Calculated properties

At the r²SCAN level, the (105) surface of Ta2Cu (I4/mmm, No. 139) shows a specific surface energy of 2.48 J m-2.